According to PBEsol, at 300 K with vibrations, Li4Mg2GaAl in P-4m2 has a PBEsol volume at 300 K including vibrational effects of 17.93 Å^3/atom.